the Zr2MnFe3(11-26) surface (R-3m) was studied in DFT-r2SCAN, where its E_vac − EF equals 3.67 eV.

the Y6InSi2(0 1 0) surface (Immm) was studied in DFT-r2SCAN, where its surface energy γ equals 1.22 J/m².

Within r²SCAN+rVV10, KLiO (P4/nmm) is found to have a ΔEf of -1.60 eV/atom.

La2AgSi3 (Fmmm) was studied in DFT-r2SCAN, where its calculated band gap equals 0.00 eV.

the Co3AgN(3 1 0) surface (Pm-3m) was studied in DFT-r2SCAN, where its surface energy γ equals 1.86 J/m².

Ni5RhIn3Pb3 (Pmm2) was studied in DFT-r2SCAN, where its magnetization M equals 0.00 Bohr magnetons per atom.

Within DFT-r2SCAN, VCu63 (Fm-3m) (no spin) is found to have a calculated band gap of 0.00 eV.

Within DFT-r2SCAN, the (10-11) surface of Nb7Zn6 (R-3m) is found to have a surface energy γ of 2.20 J/m².